{"formula": "bare Pd(111)", "case": "surface Pd atom (bonded to 9 Pd, and to Mg of the adsorbate; level with the adsorbate-free surface's top heavy atom; one of 3 alike) beside reacted MgCp2 (split into C5H5Mg (on Pd) and C5H5 (on Pd)), coverage 0.95 per nm²", "xc": "PBEsol ΔSCF on r2SCAN+rVV10 geometries", "remark": "its lab check passed, but had no case like this; other products may be lower", "Pd 3d5/2 BE (vs. E_F, one-point calibration to experiment) [eV]": 335.07, "ΔBE(Pd 3d5/2) vs. the substrate peak [eV]": -0.01}